Calculated properties

bare wurtzite ZnO(10-10) surface, surface Zn atom (bonded to 3 O, and to N of the adsorbate; 0.2 Å above the adsorbate-free surface's top heavy atom) beside the adsorbed product of the step Hf(NMe2)3* → Hf(NMe2)2* + NMe2* (earlier: Hf(NMe2)4 dissociates at its bond to NMe2), θ = 0.75 nm⁻²
functional: r²SCAN on r²SCAN+rVV10 geometries
remark: the product may have lower forms
ground-state QTAIM charge of Zn: 1.25 e
final-state Bader charge of Zn, including the core-hole charge: 1.78 e

InGaZnO4 [P2/m], N in an interstitial position, Ga/Zn row ordering, q = +3
functional: DFT (r2SCAN)
atoms-in-molecules (AIM) charge of one zinc atom 3.1 Å from the defect's center: 1.32 e
average net Bader charge of 2 indium atoms at a distance of 3.2 Å from the defect centre: 1.93 e
average net Bader charge of 2 oxygen atoms at a distance of 3.2 Å from the defect centre: -1.28 e
atoms-in-molecules (AIM) charge of one oxygen atom 3.4 Å from the defect's center: -1.29 e
atoms-in-molecules (AIM) charge of one oxygen atom 4.0 Å from the defect's center: -1.30 e
atoms-in-molecules (AIM) charge of one oxygen atom 4.3 Å from the defect's center: -1.29 e